First-principles data

PET-MAD-S 1.6 (machine-learned potential) gives GaAl2PBi2 (#44) (remark: without LO-TO splitting) a maximum zone-center phonon frequency (no LO-TO splitting) of 407 cm⁻¹. MACE-MPA-0 (machine-learned potential) predicts that BaRuGa3 (#107) (remark: without LO-TO splitting) has a maximum zone-center phonon frequency (no LO-TO splitting) of 232 cm⁻¹. PET-OMAD-S+D3(BJ) (machine-learned potential) gives SrGaH5 (#216) (remark: without LO-TO splitting) a maximum zone-center phonon frequency (no LO-TO splitting) of 1858 cm⁻¹. PET-OMat-S (machine-learned potential) gives Be3Zn2S3Se2 (#160) (remark: without LO-TO splitting) a maximum zone-center phonon frequency (no LO-TO splitting) of 593 cm⁻¹. rVV10 predicts that In2Bi2Se5 (P-3m1) (-4.5% biaxial strain in the (0001) plane, other dimensions held) (remark: without LO-TO splitting) has a maximum zone-center phonon frequency (no LO-TO splitting) of 181 cm⁻¹. DFT-r2SCAN predicts that KLa2NbO6 (#12) ((001)-plane biaxial strain: -1%) (remark: without LO-TO splitting) has a maximum zone-center phonon frequency (no LO-TO splitting) of 796 cm⁻¹. DFT-HSE06 predicts that BaSrAu4 (#71) (remark: without LO-TO splitting) has a maximum zone-center phonon frequency (no LO-TO splitting) of 116 cm⁻¹. DFT-PBEsol predicts that HfZrGa2 (#38) (remark: without LO-TO splitting) has a maximum zone-center phonon frequency (no LO-TO splitting) of 257 cm⁻¹. MACE-MPA-0 (machine-learned potential) predicts that Cd2Zn5Te7 (#160) (remark: without LO-TO splitting) has a maximum zone-center phonon frequency (no LO-TO splitting) of 178 cm⁻¹. DFT-r2SCAN gives CdAl4As4S (R3m) (remark: without LO-TO splitting) a maximum zone-center phonon frequency (no LO-TO splitting) of 458 cm⁻¹. MACE-MPA-0 (machine-learned potential) predicts that ScCd3AlO6 (#160) (remark: without LO-TO splitting) has a maximum zone-center phonon frequency (no LO-TO splitting) of 634 cm⁻¹. DFT-r2SCAN gives RbKS5 (#8) (under 4.5 GPa pressure) (remark: without LO-TO splitting) a maximum zone-center phonon frequency (no LO-TO splitting) of 502 cm⁻¹. DFT-PBEsol gives LaTi2Si2C (#123) (remark: without LO-TO splitting) a maximum zone-center phonon frequency (no LO-TO splitting) of 609 cm⁻¹. MACE-MPA-0 (machine-learned potential) gives Ti4TaAg3Al2 (#99) (remark: without LO-TO splitting) a maximum zone-center phonon frequency (no LO-TO splitting) of 316 cm⁻¹. DFT-r2SCAN gives La4NiAl3 (#25) (remark: without LO-TO splitting) a maximum zone-center phonon frequency (no LO-TO splitting) of 333 cm⁻¹. DFT-r2SCAN gives CaZn5S4Se2 (P3m1) (remark: without LO-TO splitting) a maximum zone-center phonon frequency (no LO-TO splitting) of 342 cm⁻¹.